DFT results

orthorhombic V2SnSb in Pmmm, #47, periodic 1/1 multilayer; r2SCAN meta-GGA; mean nearest-neighbour (NN) distance of antimony for a coordination number of 6 2.747 Å